First-principles data

1. CuO(cod) adsorbed on Cu(111), cod: 1,5-cyclooctadiene: rev-vdW-DF2 nearest-neighbour distance from adsorbate Cu to surface Cu 2.43 Å, smallest bond length between O of the adsorbate and Cu of the surface 1.94 Å, longest Cu-C bond length in the adsorbate 2.28 Å, largest C-C bond length inside the adsorbate 1.55 Å, d_Cu–O of the adsorbed species 2.05 Å
2. Cu(CH3NC(CH3)NCH2) adsorbed on Al-terminated θ-CuAl2(001): rev-vdW-DF2 (remark: some starts fell apart, so it may be short-lived) nearest-neighbour distance from adsorbate Cu to surface Cu 2.36 Å, smallest bond length between Cu of the adsorbate and Al of the surface 2.52 Å, smallest bond length between C of the adsorbate and Al of the surface 2.05 Å, smallest bond length between N of the adsorbate and Al of the surface 1.91 Å, longest C-N bond length in the adsorbate 1.47 Å, adsorbate C–C bond length 1.50 Å